Computed values

* Ti₂WMoC₄ (#12), (001) in-plane biaxial strain of +1%: PBE DOS within ~0.2 eV of EF 0.339 states/eV per atom, strain energy Es 4.068 meV/atom, direction-averaged in-plane stress σip (positive for tension) 6.388 GPa